{"formula": "Mn(HO2)(H2O)5+ + HO2- = Mn(HO2)2(H2O)4 + H2O (aqueous)", "case": "ligand, in any protonation state: peroxide", "xc": "r²SCAN-D4/SMD//B3LYP-D4 with 12 explicit outer waters", "remark": "the same calculation in ωB97M-V/SMD missed its lab check; the method's mean absolute error on like measurements is 1.9 log units", "log10 of the binding constant at 25 °C": -0.1}
{"formula": "hexagonal Al3Ir", "sg": "P63/mmc", "xc": "r²SCAN + Boltzmann transport", "remark": "this method missed its lab check; the lattice has imaginary phonons at 295 K in one or more functionals", "phonon-limited resistivity at 295 K (along a) [μΩ cm]": 23.6, "phonon-limited resistivity at 295 K (along c) [μΩ cm]": 31.3, "phonon-limited resistivity at 295 K (averaged over directions) [μΩ cm]": 25.7}
{"formula": "amorphous indium gallium zinc oxide with an atomic ratio of In:Ga:Zn = 1:2:1", "case": "O atom (neighbours Ga at 1.85 Å (which has 4 O), Ga at 1.87 Å (4 O), Zn at 1.99 Å (3 O); 2.55 Å from the defect) at an O vacancy (charge 0; the missing O was bonded to 1 In, 2 Ga and 1 Zn; nearest metals In at 1.4 Å, Ga at 1.8 Å, Zn at 2.5 Å, Ga at 2.5 Å and Ga at 3.5 Å)", "xc": "LAK on r²SCAN geometries", "remark": "such values missed their lab check; a learned potential made the glass", "quadrupole coupling C_Q of ¹⁷O [MHz]": 5.70, "field-gradient asymmetry η": 0.29}
{"formula": "polar orthorhombic (Pca21) Hf0.5Zr0.5O2 with Ba on 3.12% of the cation sites and compensating vacancies on 1.56% of the O sites", "case": "stress-free, one quasi-random Zr16Hf15BaO63 cell, single domain, axis 1 the long one and 3 along the polarization as counted from fluorite", "xc": "r²SCAN+rVV10", "remark": "not checked against measurements", "elastic constant C44 [GPa]": 90, "elastic constant C55 [GPa]": 87, "elastic constant C66 [GPa]": 120}
{"formula": "hydroxylated α-cristobalite SiO2(101) (single silanols, 4.9 OH/nm²)", "case": "band of the O-C stretch of CH3 bonded to O (mixed with the skeletal bend at Hf bonded to five O; the 3rd highest in wavenumber of 3 such; one mode per cell) at the reacting site after the step O-H* + Hf(OMe)4 → O-Hf(OMe)3* + MeOH, 1.6 nm² cell", "xc": "rev-vdW-DF2", "remark": "the product may have lower forms", "mean length of the stretching bonds [Å]": 1.431}
{"formula": "InGaZnO4 (amorphous)", "case": "15 O atoms (those within 4 Å of the defect) at an O vacancy holding two H (charge 0; as two H on metals; the missing O was bonded to 3 In and 1 Ga; nearest metals Ga at 1.7 Å, In at 2.1 Å, In at 2.3 Å, In at 2.6 Å and Zn at 3.4 Å)", "xc": "DFT-r2SCAN", "remark": "not checked against measurements; a learned potential made the glass", "mean initial-state O 1s binding-energy shift (relative to the same atoms without the defect) [eV]": 0.02}
{"formula": "SiO on Ru(10-15)", "xc": "RPBE//rev-vdW-DF2", "remark": "the same calculation in rev-vdW-DF2 missed its lab check", "adsorption energy (negative if bound) [eV]": -3.49, "formation energy (against H2O(g), SiH4(g) and H2(g)) [eV]": -2.14}
{"formula": "amorphous In-Zn oxide (In:Zn = 1:2)", "case": "O atom (bonded to 1 In and 2 Zn; 3.97 Å from the defect) at an O vacancy holding one H (charge -1; as H on metal; the missing O was bonded to 1 In and 2 Zn; nearest metals Zn at 1.8 Å, Zn at 2.0 Å, In at 2.2 Å, In at 3.2 Å and Zn at 3.3 Å)", "xc": "DFT-r2SCAN", "remark": "such values missed their lab check; a learned potential made the glass; it may ionize in a larger cell; metals trap two of the electrons, and in HSE06 such forms are almost never as stable as charge +1", "quadrupole coupling C_Q of ¹⁷O [MHz]": 4.26, "field-gradient asymmetry η": 0.68}